Relaxed structures from a DFT study of the C vacancy at the C core of the 30° Shockley partial in SiC (F-43m)

They can include metastable forms and reference structures, such as a clean host or a free molecule. Learned potentials proposed many of the starting structures, and made any amorphous part.

The defect in the dipole's cell (C287Si288), relaxed in r2SCAN:
575
Lattice="16.4965 -15.1155 0.7512 15.6266 15.1155 -0.6638 0 0 12.3218" pbc="T T T"
C 9.608 7.225 -0.273
Si 20.342 5.354 -0.165
C 20.324 7.236 -0.169
Si 11.404 7.851 -0.19
Si 22.093 7.878 -0.225
C 11.425 9.746 -0.167
C 16.853 2.198 -0.056
Si 13.266 2.822 -0.094
Si 18.617 2.833 -0.08
C 13.22 4.708 -0.144
C 18.573 4.718 -0.123
Si 15.003 5.337 -0.122
C 14.988 7.224 -0.131
Si 16.77 7.853 -0.127
C 16.778 9.741 -0.1
Si 13.221 10.37 -0.105
Si 18.558 10.369 -0.121
C 18.593 12.257 -0.065
Si 11.627 0.3 0.035
C 13.27 12.261 -0.033
Si 15.071 12.898 -0.013
C 9.896 -0.353 0.08
Si 9.967 -2.225 0.213
Si 20.633 -2.188 0.177
C 22.521 -5.336 0.317
C 24.322 -2.761 0.334
Si 8.227 -4.738 0.381
Si 24.315 -4.683 0.387
C 8.216 -2.86 0.374
C 6.459 -5.365 0.459
Si 4.744 -2.232 0.538
Si 26.15 -2.174 0.654
C 4.889 -0.346 0.678
Si 3.13 0.308 0.756
C 31.686 -0.323 0.853
Si 29.931 0.318 0.902
C 3.259 2.199 0.917
C 26.304 -0.285 0.957
Si 5.075 2.798 0.967
Si 26.523 2.897 1.138
C 5.107 4.696 1.064
C 26.544 4.77 1.17
Si 6.908 5.31 1.185
Si 8.709 7.868 1.24
C 8.725 2.097 1.315
C 24.751 2.351 1.258
C 10.509 4.678 1.326
Si 22.994 5.396 1.288
C 22.981 7.267 1.297
Si 10.55 2.779 1.381
Si 21.271 2.849 1.401
C 15.902 4.711 1.426
C 21.235 4.734 1.366
Si 12.306 5.322 1.379
Si 17.678 5.342 1.417
C 12.3 7.216 1.365
C 17.66 7.228 1.41
Si 14.091 7.848 1.406
Si 19.436 7.858 1.382
C 14.106 9.739 1.434
C 19.437 9.744 1.407
C 23.088 -0.309 1.49
Si 19.6 0.321 1.549
C 14.176 2.194 1.469
C 19.515 2.207 1.464
Si 15.949 2.825 1.471
Si 15.895 10.369 1.45
C 15.94 12.26 1.513
Si 17.731 12.894 1.501
C 12.508 -0.326 1.603
C 17.844 -0.318 1.58
Si 8.93 0.227 1.556
Si 14.27 0.309 1.573
Si 24.727 0.531 1.592
C 14.404 -12.902 1.696
Si 16.188 -12.273 1.675
C 16.232 -10.383 1.733
Si 18.019 -9.757 1.745
C 14.447 -5.347 1.749
Si 16.221 -4.72 1.736
C 16.173 -2.834 1.683
Si 12.602 -2.21 1.696
Si 17.942 -2.203 1.681
Si 12.69 -9.735 1.78
C 12.691 -7.854 1.796
C 18.033 -7.866 1.766
Si 14.466 -7.231 1.764
Si 19.821 -7.242 1.801
C 19.812 -5.35 1.78
Si 10.885 -4.725 1.809
Si 21.599 -4.714 1.828
C 10.843 -2.844 1.766
C 21.557 -2.824 1.762
Si 23.334 -2.159 1.785
C 23.417 -7.893 1.918
Si 9.13 -7.229 1.893
C 9.114 -5.349 1.904
Si 7.345 -2.235 1.936
C 25.22 -5.334 1.964
Si 5.585 -4.75 2.019
Si 27.026 -4.728 2.112
C 5.59 -2.857 2.064
C 27.066 -2.834 2.19
Si 28.885 -2.216 2.265
C 2.22 -0.326 2.277
Si 5.785 0.237 2.254
Si 0.458 0.313 2.325
C 29.031 -0.322 2.419
Si 27.297 0.324 2.506
C 5.998 2.123 2.524
C 27.379 2.226 2.647
Si 25.659 5.392 2.73
Si 7.81 2.738 2.796
Si 23.89 2.952 2.826
C 7.811 4.653 2.766
C 23.875 4.805 2.816
Si 9.603 5.312 2.841
C 9.607 7.221 2.807
C 22.163 2.227 2.941
C 13.214 4.701 2.937
Si 20.342 5.352 2.914
C 14.985 7.221 2.949
C 20.323 7.234 2.911
Si 11.402 7.85 2.892
Si 22.093 7.871 2.856
C 11.42 9.748 2.914
Si 22.224 0.333 3.04
C 11.471 2.174 2.963
C 16.854 2.197 3.022
Si 13.26 2.814 2.988
Si 18.618 2.832 2.999
C 18.573 4.717 2.956
Si 14.999 5.333 2.959
Si 16.767 7.851 2.955
C 16.776 9.739 2.981
Si 13.216 10.37 2.976
Si 18.555 10.366 2.966
C 13.261 12.263 3.049
C 18.59 12.255 3.021
C 15.186 -0.321 3.118
C 20.486 -0.31 3.116
Si 11.571 0.295 3.114
Si 16.942 0.311 3.104
Si 15.06 12.897 3.068
C 17.067 -12.906 3.203
Si 18.864 -12.28 3.214
C 13.508 -2.84 3.235
C 18.855 -2.833 3.246
Si 15.27 -2.206 3.209
C 9.759 -0.36 3.191
Si 13.53 -12.265 3.254
C 13.567 -10.375 3.304
C 18.909 -10.389 3.284
Si 20.706 -9.772 3.339
Si 15.347 -9.75 3.282
C 15.355 -7.861 3.301
Si 11.801 -7.232 3.346
Si 17.136 -7.236 3.301
C 11.784 -5.354 3.334
C 17.121 -5.348 3.285
Si 13.552 -4.723 3.288
Si 18.903 -4.721 3.302
Si 9.948 -2.232 3.314
Si 20.629 -2.195 3.262
C 10.028 -7.856 3.405
C 20.723 -7.873 3.355
Si 22.518 -7.244 3.43
C 22.522 -5.333 3.397
C 24.331 -2.751 3.41
C 6.455 -5.368 3.542
Si 8.218 -4.737 3.461
Si 24.318 -4.68 3.466
C 8.184 -2.823 3.483
Si 4.744 -2.245 3.658
Si 26.179 -2.186 3.732
C 4.901 -0.354 3.785
Si 3.12 0.306 3.835
C 31.663 -0.322 3.93
C 26.418 -0.317 4.048
Si 29.91 0.318 3.988
Si 24.773 0.529 3.957
C 3.257 2.196 3.998
Si 5.07 2.799 4.07
C 5.106 4.699 4.134
Si 26.536 2.904 4.222
C 26.549 4.773 4.249
C 24.78 2.344 4.343
Si 6.906 5.313 4.268
Si 8.708 7.869 4.32
C 8.746 2.122 4.416
C 10.516 4.688 4.41
C 21.233 4.731 4.446
Si 22.992 5.393 4.375
C 12.301 7.219 4.445
C 22.982 7.259 4.378
C 14.18 2.193 4.545
C 19.512 2.206 4.544
Si 10.549 2.791 4.472
Si 15.951 2.824 4.549
Si 21.267 2.848 4.484
C 15.902 4.709 4.506
Si 12.309 5.326 4.462
Si 17.677 5.338 4.497
C 17.656 7.222 4.49
Si 14.09 7.848 4.486
Si 19.43 7.849 4.465
C 14.104 9.738 4.513
C 19.426 9.728 4.49
Si 15.891 10.368 4.531
C 12.524 -0.331 4.65
C 23.196 -0.273 4.596
Si 14.279 0.307 4.634
Si 19.589 0.32 4.637
C 15.93 12.258 4.59
Si 17.714 12.895 4.583
C 17.837 -0.318 4.662
C 14.396 -12.902 4.775
Si 16.182 -12.271 4.755
C 16.23 -10.381 4.813
Si 18.017 -9.754 4.824
C 18.032 -7.863 4.845
Si 14.466 -7.23 4.845
C 14.447 -5.347 4.83
Si 16.22 -4.72 4.816
C 10.86 -2.863 4.83
C 16.172 -2.835 4.764
C 21.574 -2.81 4.842
Si 12.611 -2.216 4.765
Si 17.94 -2.204 4.762
Si 8.91 0.254 4.814
Si 12.693 -9.733 4.86
C 12.692 -7.854 4.877
Si 19.822 -7.239 4.881
C 19.816 -5.345 4.86
Si 10.891 -4.742 4.88
Si 21.605 -4.706 4.908
Si 23.363 -2.141 4.872
C 23.416 -7.891 4.997
Si 9.136 -7.251 4.959
C 9.128 -5.385 4.957
C 25.218 -5.333 5.044
Si 5.57 -4.769 5.112
Si 7.331 -2.299 5.124
Si 27.023 -4.729 5.198
C 5.572 -2.903 5.166
C 27.06 -2.835 5.282
C 2.187 -0.325 5.342
Si 28.876 -2.21 5.353
Si 0.44 0.316 5.394
Si 5.707 0.29 5.416
C 29.004 -0.314 5.518
Si 27.248 0.338 5.605
C 5.954 2.174 5.62
C 7.331 -0.494 5.691
C 27.376 2.233 5.733
C 7.807 4.669 5.848
Si 25.656 5.386 5.812
Si 7.798 2.755 5.878
Si 23.895 2.907 5.895
C 23.879 4.779 5.892
Si 9.604 5.32 5.922
C 9.607 7.227 5.887
Si 22.091 7.86 5.937
C 11.5 2.183 6.039
C 22.16 2.226 6.017
C 13.223 4.709 6.017
C 18.572 4.714 6.037
Si 15.004 5.337 6.039
Si 20.34 5.347 5.996
C 14.986 7.223 6.03
C 20.321 7.226 5.992
Si 11.404 7.852 5.972
Si 16.766 7.85 6.035
C 11.422 9.747 5.994
Si 18.547 10.363 6.046
Si 22.257 0.344 6.103
C 16.854 2.197 6.103
Si 13.273 2.824 6.066
Si 18.617 2.831 6.08
C 16.77 9.736 6.061
Si 13.217 10.37 6.056
C 18.565 12.248 6.1
C 13.263 12.261 6.127
Si 15.059 12.898 6.148
C 9.972 -0.367 6.249
C 15.178 -0.32 6.199
C 20.502 -0.304 6.181
Si 11.667 0.297 6.188
Si 16.937 0.311 6.185
C 17.059 -12.904 6.281
Si 13.526 -12.264 6.338
Si 18.856 -12.276 6.298
C 13.506 -2.838 6.316
C 18.857 -2.831 6.325
Si 15.268 -2.205 6.29
Si 20.632 -2.188 6.338
C 13.566 -10.374 6.386
C 18.906 -10.385 6.362
Si 20.704 -9.773 6.42
Si 15.346 -9.749 6.363
C 15.355 -7.86 6.382
C 20.723 -7.873 6.434
Si 11.799 -7.234 6.429
Si 17.136 -7.235 6.382
C 11.781 -5.355 6.417
C 17.122 -5.347 6.365
Si 13.55 -4.722 6.369
Si 18.903 -4.719 6.382
Si 9.989 -2.257 6.382
C 10.026 -7.859 6.488
Si 22.516 -7.244 6.51
C 22.52 -5.335 6.477
Si 8.255 -4.819 6.531
Si 24.315 -4.682 6.548
C 8.275 -3 6.525
C 24.322 -2.76 6.494
C 6.463 -5.392 6.62
Si 4.703 -2.231 6.729
Si 26.15 -2.173 6.815
C 4.729 -0.338 6.855
Si 3.041 0.317 6.926
C 31.667 -0.321 7.009
C 26.305 -0.284 7.118
Si 29.92 0.319 7.06
C 3.232 2.21 7.083
Si 5.057 2.813 7.152
C 5.098 4.71 7.224
Si 26.523 2.897 7.301
C 26.543 4.77 7.334
C 7.371 -0.507 7.437
C 24.751 2.35 7.42
Si 6.904 5.318 7.351
Si 22.994 5.389 7.449
Si 8.708 7.872 7.401
C 8.788 2.143 7.471
Si 10.569 2.809 7.542
C 10.527 4.701 7.486
C 21.235 4.729 7.527
Si 12.315 5.334 7.541
C 12.305 7.225 7.526
C 22.984 7.254 7.458
Si 19.433 7.852 7.543
C 14.185 2.197 7.628
C 19.515 2.205 7.625
Si 15.954 2.827 7.631
Si 21.271 2.846 7.563
C 15.905 4.712 7.587
Si 17.678 5.341 7.578
C 17.658 7.224 7.57
Si 14.092 7.851 7.567
C 14.104 9.741 7.595
C 19.431 9.732 7.564
Si 15.89 10.369 7.612
C 17.843 -0.318 7.741
C 23.088 -0.308 7.652
Si 9.011 0.263 7.716
Si 14.289 0.31 7.73
Si 19.599 0.32 7.71
C 15.926 12.258 7.674
Si 17.709 12.897 7.665
Si 16.18 -12.27 7.836
C 16.172 -2.833 7.845
Si 17.942 -2.203 7.842
C 12.545 -0.326 7.755
Si 24.728 0.531 7.755
C 14.397 -12.901 7.856
C 16.229 -10.38 7.893
Si 18.016 -9.753 7.906
Si 12.69 -9.735 7.943
C 18.031 -7.863 7.926
Si 14.464 -7.231 7.927
C 14.446 -5.346 7.912
C 19.811 -5.348 7.94
Si 16.22 -4.719 7.897
C 10.869 -2.86 7.924
C 21.557 -2.823 7.923
Si 12.617 -2.211 7.854
Si 23.334 -2.158 7.946
C 12.689 -7.855 7.96
Si 19.82 -7.24 7.961
Si 10.892 -4.74 7.969
Si 21.598 -4.713 7.989
Si 7.368 -2.31 8.014
C 23.415 -7.886 8.078
Si 9.139 -7.255 8.055
C 9.134 -5.398 8.061
C 25.22 -5.331 8.125
Si 5.578 -4.759 8.178
C 5.591 -2.889 8.211
Si 27.026 -4.726 8.274
Si 5.801 0.258 8.329
C 27.066 -2.833 8.351
Si 28.883 -2.215 8.428
C 2.156 -0.325 8.44
Si 0.425 0.317 8.489
C 29.031 -0.321 8.583
Si 27.297 0.325 8.67
C 5.992 2.148 8.676
C 27.377 2.227 8.81
Si 7.822 2.745 8.939
C 7.814 4.666 8.922
Si 25.659 5.393 8.899
Si 23.89 2.952 8.989
C 23.875 4.805 8.98
Si 9.608 5.322 8.999
C 9.609 7.23 8.967
Si 22.094 7.871 9.014
C 11.495 2.188 9.119
C 22.163 2.227 9.103
Si 13.271 2.823 9.146
C 13.224 4.71 9.097
C 18.574 4.717 9.117
Si 15.005 5.338 9.119
Si 20.342 5.352 9.075
C 14.989 7.225 9.11
C 20.324 7.232 9.071
Si 11.405 7.856 9.052
Si 16.769 7.853 9.115
C 16.776 9.74 9.14
C 11.421 9.752 9.075
Si 13.217 10.373 9.138
Si 18.556 10.369 9.12
Si 22.223 0.334 9.202
C 16.855 2.198 9.184
Si 18.618 2.832 9.16
C 13.261 12.265 9.212
C 18.59 12.255 9.171
Si 15.059 12.899 9.233
C 9.867 -0.343 9.31
C 15.187 -0.319 9.286
C 20.485 -0.309 9.278
Si 11.614 0.302 9.263
Si 16.942 0.312 9.269
C 17.052 -12.902 9.365
Si 13.528 -12.264 9.417
Si 18.849 -12.272 9.379
C 18.903 -10.381 9.446
Si 15.346 -9.749 9.445
C 17.121 -5.347 9.447
C 13.51 -2.837 9.402
C 18.854 -2.833 9.408
Si 9.958 -2.223 9.449
Si 15.27 -2.204 9.374
Si 20.629 -2.194 9.424
C 13.567 -10.374 9.467
Si 20.701 -9.765 9.503
C 15.355 -7.86 9.463
C 20.722 -7.867 9.516
Si 11.8 -7.23 9.513
Si 17.136 -7.235 9.463
C 11.783 -5.353 9.503
Si 13.551 -4.72 9.453
Si 18.902 -4.721 9.464
C 10.028 -7.854 9.581
Si 22.517 -7.241 9.591
C 22.522 -5.331 9.558
Si 8.233 -4.749 9.599
Si 24.318 -4.678 9.628
C 8.22 -2.879 9.576
C 24.331 -2.75 9.572
C 6.462 -5.375 9.695
Si 4.748 -2.225 9.788
Si 26.179 -2.185 9.894
C 4.843 -0.338 9.874
Si 3.108 0.308 9.966
C 31.661 -0.322 10.106
Si 24.774 0.529 10.12
C 26.419 -0.316 10.212
Si 29.91 0.318 10.158
C 3.248 2.204 10.15
Si 5.07 2.802 10.21
C 5.103 4.704 10.293
Si 26.537 2.905 10.386
C 26.55 4.775 10.416
Si 6.907 5.313 10.424
C 24.781 2.345 10.506
Si 22.992 5.399 10.538
C 22.981 7.268 10.542
Si 8.708 7.871 10.481
C 8.781 2.155 10.553
Si 10.559 2.808 10.62
Si 21.267 2.85 10.646
C 10.527 4.702 10.567
C 21.234 4.734 10.608
Si 12.314 5.334 10.62
C 12.306 7.225 10.605
Si 14.094 7.852 10.647
Si 19.434 7.855 10.622
C 19.433 9.734 10.645
C 14.18 2.196 10.709
C 19.512 2.207 10.706
Si 15.952 2.826 10.712
C 15.904 4.711 10.668
Si 17.678 5.341 10.658
C 17.659 7.225 10.65
C 14.109 9.742 10.674
Si 15.897 10.371 10.69
Si 17.732 12.897 10.736
C 12.519 -0.325 10.827
C 17.836 -0.318 10.827
C 23.196 -0.272 10.757
Si 8.934 0.275 10.826
Si 14.276 0.31 10.805
Si 19.588 0.321 10.8
C 15.941 12.262 10.752
C 14.395 -12.901 10.94
Si 16.18 -12.271 10.919
C 16.171 -2.834 10.929
Si 12.605 -2.209 10.93
Si 17.94 -2.203 10.925
C 16.229 -10.381 10.976
Si 18.017 -9.753 10.988
Si 12.693 -9.731 11.025
C 12.692 -7.852 11.042
C 18.033 -7.862 11.008
Si 14.466 -7.229 11.009
Si 19.822 -7.238 11.044
C 14.446 -5.345 10.994
C 19.816 -5.344 11.022
Si 10.885 -4.726 11.046
Si 16.22 -4.719 10.979
C 10.851 -2.848 10.993
C 21.574 -2.81 11.004
Si 23.363 -2.14 11.034
Si 9.13 -7.227 11.133
C 9.115 -5.349 11.137
Si 21.605 -4.706 11.07
Si 7.344 -2.234 11.147
C 7.362 -0.455 11.119
C 23.417 -7.89 11.158
C 25.219 -5.332 11.206
Si 5.577 -4.751 11.255
C 5.588 -2.888 11.296
Si 27.024 -4.728 11.36
C 27.061 -2.834 11.445
Si 5.803 0.281 11.444
Si 28.878 -2.21 11.516
C 2.226 -0.324 11.512
Si 0.464 0.314 11.565
C 29.006 -0.315 11.686
Si 27.251 0.338 11.769
C 5.967 2.171 11.755
C 27.378 2.232 11.896
Si 7.793 2.74 12.002
C 7.81 4.662 12.005
Si 25.655 5.395 11.976
Si 23.895 2.911 12.057
C 23.88 4.785 12.054
Si 9.603 5.316 12.077
C 11.488 2.182 12.201
C 22.16 2.229 12.178
C 20.503 -0.303 12.342
Si 16.934 0.312 12.35
Si 22.257 0.345 12.264
C 17.067 -12.906 12.443
C 15.172 -0.319 12.367
Si 13.528 -12.265 12.501
Si 18.865 -12.281 12.453
C 13.568 -10.375 12.548
C 18.909 -10.389 12.525
Si 15.347 -9.749 12.526
C 15.356 -7.861 12.544
Si 17.137 -7.235 12.544
C 17.123 -5.347 12.527
Si 13.547 -4.719 12.532
Si 18.904 -4.719 12.544
C 13.499 -2.834 12.482
C 18.858 -2.831 12.486
Si 15.264 -2.204 12.454
Si 20.707 -9.777 12.579
C 20.724 -7.876 12.598
Si 11.798 -7.226 12.592
C 11.776 -5.346 12.581
C 10.022 -7.843 12.656
Si 22.518 -7.246 12.671
